According to r²SCAN, Al₂ScCON in R3m has a calculated volume deformation potential aV of the bandgap of -0.13 eV, a pressure derivative of the band gap of 0.7 meV per GPa and a calculated direct-gap volume deformation potential aV of -3.80 eV.
At the r²SCAN level, Ga2GeSe in I-42d shows a calculated volume deformation potential aV of the bandgap of -6.49 eV, a pressure derivative of the band gap of 108.7 meV per GPa and a calculated direct-gap volume deformation potential aV of -6.49 eV.
At the r²SCAN level, double perovskite NbScBa₂O₆ in Fm-3m shows a calculated volume deformation potential aV of the bandgap of -2.24 eV, a pressure derivative of the band gap of 14.0 meV per GPa and a calculated direct-gap volume deformation potential aV of -2.24 eV.
According to r2SCAN+U, CaMo2O4 in Fd-3m has a calculated volume deformation potential aV of the bandgap of -2.12 eV, a pressure derivative of the band gap of 15.2 meV per GPa, a calculated direct-gap volume deformation potential aV of -1.74 eV and a relative increase in magnetic moments upon 1% volume expansion of 0.29 %.